First-principles data

At the r2SCAN+rVV10 level, RbCd4Sb3 (P4/mmm) shows a formation energy of -0.25 eV/atom. According to r²SCAN, Zr2SiSb3 (P-4m2) has a plasma energy in r2SCAN of 3.38 eV, a resistivity at 300 K of a square wire 8 nm wide in r2SCAN of 46.8 μΩ cm, a phonon-limited resistivity at 77 K by Ziman's formula in r2SCAN of 4.68 μΩ cm, a rise of the phonon-limited resistivity with temperature at 300 K in r2SCAN of 0.36 % per K, a Drude lifetime of the electrons at 300 K in r2SCAN of 14.3 fs and a ratio of the highest to the lowest resistivity by direction in r2SCAN of 5.8. At the HSE06 level, Li3LuB2O6 (P-3) shows a calculated band gap of 6.51 eV. At the r²SCAN level, Ga2CuAgSe4 (I-4) shows a hole mass in the heaviest direction of 0.92 mₑ, a holes' distance to the next band at their edge of 0.16 eV, an electrons' least distance to the next band, among the states near their edge of 1.81 eV, a holes' least distance to the next band, among the states near their edge of 0.08 eV and a mean mass of the heavier carrier of 0.70 mₑ. At the r2SCAN+rVV10 level, BiSbTeSe2 (P21/m) shows a formation energy of -0.28 eV/atom. According to r2SCAN+rVV10, AuKCl3 (I4/m) has a density of 4.18 g/cm³, an energy above competing phases of 32 meV/atom and a cohesive energy of 2.94 eV/atom. According to r²SCAN, Ba9H4F14 (I4mm) has a highest vibration at Γ, without the longitudinal shift of 861 cm⁻¹, a strongest Raman line between 700 and 1400 cm⁻¹ of 781 cm⁻¹, a scattering efficiency of the strongest Raman line between 700 and 1400 cm⁻¹ of 37.0 10⁻⁹ per cm and steradian, a scattering efficiency of all the Raman lines between 700 and 1400 cm⁻¹, longitudinal ones aside of 60.8 10⁻⁹ per cm and steradian and a share of the strongest Raman line between 700 and 1400 cm⁻¹ in the spectrum's area of 37 %. At the phonons alone in r2SCAN, at 300 K level, SnInNi3S2 (R-3m) shows a mean free path of electrons at 300 K in r2SCAN of 7.2 nm. At the r²SCAN level, A15 PtCr3 (NM calculation) shows a formation energy of 0.21 eV/atom. According to r²SCAN, NbNaI2Cl6 (P-1) has an electronic permittivity of 4.43. According to PBEsol, Al3PtPd3Si (R3) has a resistivity at 300 K of 18.3 μΩ cm. According to r2SCAN+rVV10, bcc elemental thallium has a density of 11.69 g/cm³, a cohesive energy of 2.35 eV/atom and a states at Fermi level of 0.438 per eV per atom. In the lab, it shows a density of 11.75 g/cm³ (β, bcc, high-temperature phase, actual measurement temperature unclear). In the lab, Tl (P63/mmc) shows a cohesive energy of 1.86 eV per atom (0 K).